Si$_{2}$H$_{6}$/GaN(10$\bar{1}$0) adsorption system with a bare substrate, molecularly adsorbed at 1.01 per nm² / r²SCAN+rVV10 (remark: at best metastable, as a reacted form is lower in r2SCAN+rVV10) / vacuum level shift on adsorption -0.28 eV
amorphous HfO$_{2}$ with 6.7 F per nm², with adsorbed Si$_{2}$H$_{6}$, molecularly adsorbed at 0.84 per nm² / r²SCAN+rVV10 (remark: one small patch, and a learned potential made the glass; the surface is metastable, as it has a lower form) / vacuum level shift on adsorption -0.48 eV